DFT results

transition-state theory on HSE06-D3(BJ)//r²SCAN+rVV10 with a CCSD(T) cluster correction predicts that the etch step (*Si)SiH(OH)2 + HCl(g) → *SiH + SiHCl(OH)2(g) (HCl breaking the last Si-Si back bond) on (111)-oriented silicon in which every top surface atom carries one H atom (1.15 nm² surface cell) (remark: r2SCAN+rVV10 missed its lab check on barriers) has a log10 of the elementary-step rate per free surface site in s⁻¹ from the gas at p = 1 Torr and T = 25 °C of -19.3, a log10 of the elementary-step rate per free surface site in s⁻¹ from the gas at p = 1 Torr and T = 250 °C of -10.2, a log10 of the elementary-step rate per free surface site in s⁻¹ from the gas at p = 1 Torr and T = 600 °C of -5.3, a common logarithm of the rate coefficient in s⁻¹ for crossing the barrier from the adsorbed state at 25 °C of -13.8 and a common logarithm of the rate coefficient in s⁻¹ for crossing the barrier from the adsorbed state at 250 °C of -3.1.